Computed values

monoclinic Ag₂CdSiS₃Se in Cm by MACE-MPA-0 (machine-learned potential) => frequency of the lowest Γ-point optical mode (negative values denote imaginary frequencies) 33.19 cm^-1
Ca3BeN2O in P4/mmm by r2SCAN meta-GGA => frequency of the lowest Γ-point optical mode (negative values denote imaginary frequencies) 128.2 cm^-1
rhombohedral ordered HgS₀.₂₅Se₀.₇₅ in R3̄m by PET-OMat-S (machine-learned potential) => frequency of the lowest Γ-point optical mode (negative values denote imaginary frequencies) -108.4 cm^-1
monoclinic Sr₂MgPbS₄ in P2/m by GGA-PBEsol => frequency of the lowest Γ-point optical mode (negative values denote imaginary frequencies) 65.49 cm^-1, mean electronic dielectric constant ε∞ 6.424, long-wavelength refractive index n∞ averaged over polarisation directions 2.534
L10 NiFe in P4/mmm, +1.5% biaxial strain in the (110) plane, other dimensions held by r2SCAN meta-GGA => frequency of the lowest Γ-point optical mode (negative values denote imaginary frequencies) 196.9 cm^-1
trigonal La₂Ir in P3̄m1 by r2SCAN meta-GGA => frequency of the lowest Γ-point optical mode (negative values denote imaginary frequencies) 74.85 cm^-1, phonon-limited basal-plane resistivity at 300 K 32.04 uOhm cm, phonon-limited resistivity along the c axis at 300 K 31.93 uOhm cm, total EPC strength λ 0.345, average distance an electron travels between collisions at 300 K 6.769 nm
tetragonal Y₄InZn in P4/mmm by WC => frequency of the lowest Γ-point optical mode (negative values denote imaginary frequencies) 70.27 cm^-1
cubic LaPdAs in F4̄3m by AM05 => frequency of the lowest Γ-point optical mode (negative values denote imaginary frequencies) 113.2 cm^-1
trigonal ordered Rb₀.₅K₂.₅P in P3m1, ε_biax = +0.75% in the (0001) plane by HSE06 hybrid DFT => frequency of the lowest Γ-point optical mode (negative values denote imaginary frequencies) 49.81 cm^-1
monoclinic Ba₂CuAgCd₂S₅ in Cm by HSE06 hybrid DFT => frequency of the lowest Γ-point optical mode (negative values denote imaginary frequencies) 38.10 cm^-1
rhombohedral ordered Cd₀.₅Hg₀.₅Te in R3m by DFT-LDA => frequency of the lowest Γ-point optical mode (negative values denote imaginary frequencies) 19.86 cm^-1
tetragonal PtRhB₂ in I4̄m2, pressurized to 1.5 GPa by r2SCAN meta-GGA => frequency of the lowest Γ-point optical mode (negative values denote imaginary frequencies) 120.2 cm^-1
cubic TaRhCo₄ in F4̄3m by r2SCAN meta-GGA => frequency of the lowest Γ-point optical mode (negative values denote imaginary frequencies) 110.0 cm^-1
cubic NiGe in P2₁3 by HSE12s => frequency of the lowest Γ-point optical mode (negative values denote imaginary frequencies) 80.56 cm^-1
orthorhombic Ti₂PtPd₃ in Pmm2 by r2SCAN meta-GGA (remark: doubtful: it relaxed to a cell whose proportions differ from the given one's by over 8%) => frequency of the lowest Γ-point optical mode (negative values denote imaginary frequencies) 74.29 cm^-1
orthorhombic ZrTa₂C in Cmmm by vdW-DF-cx => frequency of the lowest Γ-point optical mode (negative values denote imaginary frequencies) 109.9 cm^-1